I adsorbed on clean Si(111)-2×2 (adatom and rest-atom structure), 5.2 atoms/nm², simulation cell with a 1.53 nm² cross-section parallel to the surface / r2SCAN+rVV10 (remark: a rebuilt layer, which a real surface needn't reach; this method missed its lab check on level shifts) / valence band maximum of the slab's upper half relative to vacuum -5.40 eV / vacuum-referenced CBM projected on the upper half of the slab -4.21 eV